Simulation summary

r2SCAN gives RhCoMn4Ge4 (Pmm2) a formation energy of -0.25 eV/atom. r2SCAN gives ZnCu3LuS4 (Pmc21) a formation energy of -0.93 eV/atom. r2SCAN+U gives TcMnCl6 (P312) a formation energy of -1.25 eV/atom. r2SCAN+rVV10 predicts that FeLiSe2 (R3m) has a formation energy of -0.62 eV/atom. r2SCAN gives AlB2-type yttrium diboride (P6/mmm) a formation energy of -0.63 eV/atom. r2SCAN predicts that CsAuHg (Pnma) has a formation energy of -0.33 eV/atom. r2SCAN+U predicts that V2BeO6 (P-1) has a formation energy of -2.45 eV/atom. PBEsol gives V4Ti2H13 (Amm2) a formation energy of -0.37 eV/atom.